Calculated properties

With r²SCAN+rVV10 with PBEsol's Born charges and ε∞, we obtain for rutile TiO2 ((111) film clamped to the lattice of MoO2, space group C2/c, the ideal rutile cell's axes a ≤ b, single domain at 0 K and fixed strain) (remark: this method missed its lab check; undoped rutile TiO2 comes out much too soft) a static relative permittivity ε_r (lowest principal value) of 53.2, a principal static dielectric constant ε_2 (ε_1 ≤ ε_2 ≤ ε_3) of 86.5 and a static relative permittivity ε_r (maximum principal value) of 152.
With r²SCAN-D4//ωB97X-D3(BJ), we obtain for the gas-phase reaction Hf(CH3)2Cp2 + Si(OH)2(OSiH3)2 → Hf(OSi(OH)(OSiH3)2)(CH3)2Cp + CpH (second reactant: a molecular model of a geminal silanol; surface modeled: silica) (remark: not checked against measurements; part of the path wasn't followed, so the barrier may be higher) a singlet TS enthalpy relative to isolated reactants (T = 298 K) of 37.7 kJ/mol.
With r²SCAN+rVV10, we obtain for Y-doped wurtzite AlN with Y on 16.7% of cation sites, filling adjacent (0001) planes one after another (Al40Y8N48 cell relaxed to zero stress, spatially uniform P reversal passing through the layered hexagonal configuration) a V/N_cation at the transition state of 22.06 Å3, a lattice parameter ratio c/a of the transition-state structure of 1.241 and a computed energy gap (at the transition state) of 2.9 eV.
Calculations on Si(110) with one H on every top Si atom after H→Br exchange of 7.2 per nm² (1.25 nm² surface cell) with rev-vdW-DF2//r²SCAN+rVV10 (remark: a rebuilt layer, which a real surface needn't reach; r2SCAN+rVV10 missed its lab check on level shifts) yield a change in the vacuum level from the unmodified surface, with potentials aligned deep in the slab of 0.76 eV.